Computed values

formula; space group; theory; remark; result
orthorhombic AcMgPtZn2; Imm2, #44; r2SCAN meta-GGA; -; resistivity times mean free path along worst axis 15.4 ×10⁻¹⁶ Ω m²
trigonal RbGaHfBr6; P-31c, #163; r2SCAN+rVV10; -; "quadrupole coupling size (Ga) 3.28 MHz; highest NQR line (Ga) 1.64 MHz; field gradient Vzz (Hf) -0.51 ×10²¹ V/m²; field gradient's asymmetry (Hf) 0.00; quadrupole coupling size (Hf) 41.9 MHz; highest NQR line (Hf) 8.98 MHz"
tetragonal Pb9TiO11; P4, #75; r2SCAN+rVV10; -; "electrons per atom (filled shells, O 2p) 4.9; band centre from the valence band top (filled shells, O 2p) -2.59 eV"
Ba2Mg15Zn2; R-3m; r2SCAN meta-GGA; -; "interband ε2 (0.5 eV) 109; interband ε2 (0.75 eV) 56; interband ε2 (1 eV) 53; interband ε2 (1.25 eV) 44; interband ε2 (1.5 eV) 38; interband ε2 (2 eV) 17"
ErCoH6; R-3m; r2SCAN shifted to the HSE06 gap; 4f levels left out; "calculated onset above band gap 1.12 eV; onset of direct absorption at 10 per μm 3.75 eV; direct absorption at 589 nm 0.00 per μm; efficiency of an ideal solar cell 0.5 μm thick by direct absorption 0.9 %"
alpha-FeMoO4; -; r2SCAN+U; -; "electron mass (at 8° from a) 3.7 m_e; electron mass (at 8° from the normal to the ab plane) 7.6 m_e; electron mass (along b) 14 m_e"
orthorhombic RbBaBr3; Pnma, #62; r2SCAN+rVV10; -; "mean Bader charge (Rb) 0.85 e; mean Bader charge (Ba) 1.55 e; mean Bader charge (Br) -0.80 e"
tetragonal VZn3; P4/mmm, #123; r2SCAN meta-GGA; -; "mean Bader charge (V) 0.86 e; mean Bader charge (Zn) -0.29 e"